Simulation summary

compound & symmetry & case & theory & remark & result \\
\hline
CF$_3$CHO adsorbed on Ir(111) with an N precoverage of 3.9 nm⁻² & - & A = 1.03 nm² & r2SCAN+rVV10//rev-vdW-DF2 & the same calculation in rev-vdW-DF2 missed its lab check on clean surfaces & chemisorption or physisorption energy (negative if bound) -1.10 eV; change in adsorption energy relative to the clean surface (positive = weaker binding) 0.39 eV \\
a-SiO$_2$ at a surface coverage of 4.1 OH/nm² & - & reaction (O)2GaMe* + H2O → (O)2Ga(OH)* + CH4 (co-reactant's ligand exchange; following O-H* + GaMe3 → O-GaMe2* + CH4 and then O-H* + O-GaMe2* → (O)2GaMe* + CH4; the grafted Ga is bonded to two O of the surface), simulation cell of area 1.45 nm² & transition-state theory on HSE06-D3(BJ)//r2SCAN+rVV10 with a ωB97M-V cluster correction & r2SCAN+rVV10 missed its lab check on barriers; one patch of a glass that a learned potential made & log10 k for the surface reaction of the adsorbed reactant (k in s⁻¹, 400 °C) -0.2 \\
interstitial hydrogen near the SiO$_2$/Si(001) heterointerface & - & depth 0.4 Å in amorphous SiO$_2$ measured from interface 1, 1 O bonds in the +1 charge state, 1 Si bonds in the -1 charge state, E$_F$ at VBM(Si), chemical potential from isolated H$_2$ & HISS & one site in one model; its rebonding leaves an atom further out short of a bond; not checked against measurements & E^f (q = 0) 1.52 eV \\
amorphous indium gallium oxide with an atomic In:Ga ratio of 1:5 & - & O atom (of a hydroxyl; neighbours Ga at 1.86 Å (which has 5 O), In at 2.26 Å (6 O); H at 0.982 Å; 0.98 Å from the defect) at interstitial H (charge +1; as a hydroxyl; nearest metals Ga at 2.3 Å, Ga at 2.5 Å, Ga at 2.7 Å, In at 2.9 Å and In at 3.1 Å) & r2SCAN with a full core hole & such values missed their lab check; a learned potential made the glass & ΔE$_{onset}$ (O K-edge XAS, relative to the same atom without the defect) 1.14 eV; O K-edge XAS spectral centroid relative to that of the same atom in the absence of the defect 0.96 eV \\
reaction Rh(hfac)(CO)2* → Rh(CO)2* + hfac* on Rh(111) precovered with 2.5 CH3 per nm² & - & 1.57 nm² cell, hfac: hexafluoroacetylacetonate & harmonic transition-state theory on optB88-vdW//rev-vdW-DF2 & the same calculation in rev-vdW-DF2 missed its lab check on clean surfaces' barriers; the barrier may be too high, as the path starts above the reactants' lowest state; the search may have missed a lower arrangement of the layer; may be too fast, as any rise to the separated fragments isn't counted & log10 k$_f$(200 °C) in s⁻¹ 4.7; log10 k$_f$(300 °C) in s⁻¹ 6.3; log10 k$_f$(400 °C) in s⁻¹ 7.4; log10 of the reactive sticking probability at 300 °C, assuming no blocking by the layer 0.0 \\
AlSb (F-43m) with Cd on 3.12% of the Al sites (5.4×10²⁰ cm⁻³) & - & periodic array of neutral dopants, at the undoped r2SCAN+rVV10 lattice, no spin-orbit coupling & TASK on r2SCAN geometries & not checked against measurements & hole–dopant scattering potential (rms matrix element × cell volume) for states 0.51 Å⁻¹ apart and 0.21 eV from the band edge 110 eV Å³ \\
fluorinated monoclinic HfO2(-111), with 18.3 F per nm² & - & one impact of a neutral 50 eV Kr atom, incident along the normal, on a line that passes 1.14 Å from F 1.0 Å above the top and 1.30 Å from Hf 0.5 Å below the top, slab at 0 K, depths below the host's highest atom, negative above it & r2SCAN molecular dynamics & one trajectory, not a mean & kinetic energy of the impinging particle at a simulation time of 1.2 fs 50.02 eV; kinetic energy of the impinging particle at a simulation time of 7.3 fs 49.90 eV; kinetic energy of the impinging particle at a simulation time of 13.4 fs 48.61 eV; kinetic energy of the impinging particle at a simulation time of 19.6 fs 42.87 eV; kinetic energy of the impinging particle at a simulation time of 26.4 fs 34.88 eV; kinetic energy of the impinging particle at a simulation time of 34.1 fs 25.19 eV \\
gaseous W(GeH2Br)Br4 & - & - & ωB97X-D3(BJ) & - & dipole moment μ 2.24 D \\
Te-site W in free-standing 2H-MoTe$_2$ single layer & - & - & r2SCAN+rVV10 + spin-orbit coupling & such values missed their lab check & (2+/+) thermodynamic transition level above the valence band edge -0.57 eV; (2+/+) thermodynamic transition level below the conduction band edge 1.61 eV; (+2/+1) charge transition level relative to the vacuum level -5.52 eV; (+/0) thermodynamic transition level above the valence band edge 0.12 eV; (+/0) thermodynamic transition level below the conduction band edge 0.91 eV; (+1/0) charge transition level relative to the vacuum level -4.82 eV \\
reaction NiO(tmeda)* → NiO* + tmeda* on Ni(111) & - & tmeda: tetramethylethylenediamine & harmonic transition-state theory on RPBE//rev-vdW-DF2 & the saddle has no imaginary mode on a rigid slab; DFT didn't follow the whole path & log10 k$_f$(200 °C) in s⁻¹ -4.5; log10 k$_f$(300 °C) in s⁻¹ -1.4; log10 k$_f$(400 °C) in s⁻¹ 0.8; log10 of the reverse reaction rate per site in s⁻¹ at unit coverages and 300 °C 12.8 \\
B1-MgO/B1-ZnO (111) superlattice & - & period: 2 + 1 cation planes, stress: zero, space group: P$\bar{3}$m1 & DD-PBE0 on r2SCAN+rVV10 geometries & not checked against measurements & computed band-gap energy 6.00 eV \\
Ag at the Σ13 (510) symmetric tilt boundary with a [001] tilt axis in bcc molybdenum & - & solute concentration per unit boundary area: 1.32 nm⁻² & DFT-r2SCAN & this method missed its lab check & ΔE$_{seg}$ of the lowest-energy segregation site vs. the most stable bulk Mo site (negative = favourable) -1.19 eV \\
wurtzite GaN & P63mc & Si on Ga's site next to a vacancy of Ga, charge -2, C1 symmetry & DFT-r2SCAN & the defect has a further local mode, which wasn't calculated & shortest Si–N bond length at the defect 1.688 Å; total spin magnetic moment 0 μ_B \\
amorphous gallium zinc oxide with an atomic Ga:Zn ratio of 2:1 & - & O atom (bonded to 1 Ga and 3 Zn; 2.68 Å from the defect) at an O vacancy holding two H (charge 0; as two H on metals; the missing O was bonded to 2 Ga and 2 Zn; nearest metals Zn at 1.7 Å, Ga at 2.0 Å, Ga at 2.2 Å, Zn at 2.4 Å and Zn at 3.5 Å) & LAK on r2SCAN geometries & such values missed their lab check; a learned potential made the glass & NQCC C_Q for ¹⁷O 1.69 MHz \\
sapphire (Al$_2$O$_3$) & - & Hg substituting for Al (HgAl), charge +1, spin 1, about C3 symmetry, nucleus: O with 3 Al at 1.84 to 1.97 Å and 1 Hg at 2.06 Å, 2.06 Å from the atom with the most spin, mean of 3 alike & r2SCAN on HSE06 geometries & - & ¹⁷O quadrupole coupling constant -5.56 MHz; spin density integrated over the atom's Voronoi cell 0.210 electrons \\
Cl elimination from adsorbed SiCl$_2$F to adsorbed SiClF on Si-terminated ZrSi$_2$(021) (lattice axes c < a < b) & - & - & harmonic transition-state theory on r2SCAN+rVV10//rev-vdW-DF2 & the same calculation in rev-vdW-DF2 missed its lab check on barriers; the saddle has no imaginary mode on a rigid slab; the barrier may be too low, as DFT didn't follow the whole path & log10 k$_f$(200 °C) in s⁻¹ 6.3; log10 k$_f$(300 °C) in s⁻¹ 7.3; log10 k$_f$(400 °C) in s⁻¹ 8.0; log10 of the reverse reaction rate per site in s⁻¹ at unit coverages and 300 °C 1.2 \\
amorphous In-Ga-Zn oxide (In:Ga:Zn = 1:3:6) & - & Zn atom (bonded to 3 O; 2.38 Å from the defect) at interstitial H (charge -1; as a hydroxyl; nearest metals Zn at 2.4 Å, Ga at 2.4 Å, Zn at 2.5 Å, Zn at 2.6 Å and Ga at 2.6 Å) & DFT-r2SCAN & not checked against measurements; a learned potential made the glass; metals trap two of the electrons, and in HSE06 such forms are almost never as stable as charge +1; includes a lasting rearrangement of the glass; without the cell's charged background, about 0.2 eV higher per unit of positive charge; with the core hole its sign may differ & Zn 1s XPS binding energy shift (initial-state approximation) referenced to the mean of all Zn sites in the defect-free film 0.50 eV; Zn 1s BE shift (initial state only, same atom, defective minus pristine) -0.17 eV \\
tetragonal CuAl$_2$ & I4/mcm & Ir randomly substituted for Cu, 2.9 defects per 100 lattice sites, i.e. 9% of the Cu sublattice & r2SCAN on PBEsol geometries & - & approximate relative contribution of copper to the PDOS at E$_F$ 48 %; approximate relative contribution of aluminum to the PDOS at E$_F$ 42 %; approximate relative contribution of iridium to the PDOS at E$_F$ 10 % \\
diffusion of the pair of substitutional Pt and a vacancy on Ni sites along the Σ5 (310)[001] symmetric tilt grain boundary in CsCl-type NiAl & - & - & DFT-PBEsol & not checked against measurements; a path might leave an antisite behind; a lower path may exist & migration barrier along [1$\bar{3}$0] 2.89 eV; excess migration barrier over bulk for the easiest direction -1.20 eV; migration barrier in the easiest direction minus the bulk's, plus the segregation energy -1.73 eV \\
anatase TiO$_2$ & I4$_1$/amd & N substituting for O (NO), N↑ − N↓ equivalent to 0 μB at q = +5 and 1 μB at q = +4 & DD-r2SCAN & it has rearranged away from the named sites; one charge is never the lowest (negative U); the host also self-traps holes; such barriers missed their lab check, and real ones can be far lower & ΔE$_b$ for hole capture, q = +4 (classical, from potential energy curves along the configuration coordinate) 0.10 eV; hole capture barrier from Marcus theory (initial charge state +4) 0.09 eV \\
bare (110) face of GaAs & - & N atom (in NH2; bonded to 2 H, and to Ga of the surface) of the adsorbed product of the step NH3 → NH2* + H* (NH3 dissociates at a bond to H), surface coverage 0.74 nm⁻² & r2SCAN ΔSCF on r2SCAN+rVV10 geometries & its lab check passed, but had no case like this; the product may have lower forms & BE(N 1s) relative to E$_{vac}$ of the surface prior to adsorption (single-line experimental calibration) 401.86 eV \\
substitutional V on the Ta site in amorphous Ir$_{45}$Ta$_{55}$ & - & unweighted average over sites & RPBE on r2SCAN geometries & the same calculation in r2SCAN missed its lab check; a learned potential made the glass; only 2 sites gave a value; sites were chosen for an easy hop of the host's atom & Q − Q$_{self}$ for the vacancy hop, with Ta as the self-diffusing atom (barrier difference less binding) 0.75 eV \\
aqueous HF + H$_3$O⁺ attack breaking the Si-O bond of Si(CH$_2$NH$_2$)(OH)$_2$-OSiH$_3$ (cluster model of a low-k dielectric film or a silane monolayer) & - & with 3 extra water molecules treated explicitly, 1 mol L⁻¹ preassembled etchant, via an associative pathway & ωB97M-V/C-PCM//B3LYP-D4 & this method missed its lab check & G$_{rel}$ of the reactant complex (RC) at 25 °C, with the infinitely separated reactants set to zero -56.4 kJ mol⁻¹; G$_{rel}$ of the 1st TS (forming Si–F bond, 25 °C, zero at separated reactants) -25.6 kJ mol⁻¹; Gibbs free energy of the first intermediate (adduct) relative to the separated reactants at 25 °C -49.2 kJ mol⁻¹; Gibbs free energy of the second intermediate (adduct) relative to the separated reactants at 25 °C -45.7 kJ mol⁻¹; Gibbs free energy change from the isolated reactants to transition state 3 (silicon–oxygen bond scission) at 25 °C -47.7 kJ mol⁻¹; relative free energy of the product complex (PC) at 25 °C, with the sum of the isolated reactants set to zero -69.1 kJ mol⁻¹ \\
Ru(10-10) with 1.1 O per nm² on its terrace & - & etch step *RuO3 + *O → RuO4(g) (the Ru is an adatom, and takes O from the terrace), 0.92 nm² cell & RPBE//r2SCAN+rVV10 & not checked against measurements; a higher saddle may lie on the way; its electronic state is in doubt; r2SCAN+rVV10's magnetism here may be an artefact; the saddle may be that of another motion & ΔE‡ 0.60 eV; reverse activation barrier relative to the adsorbed products 0.49 eV; overall barrier including desorption (largest rise from any state to a later one) 5.29 eV \\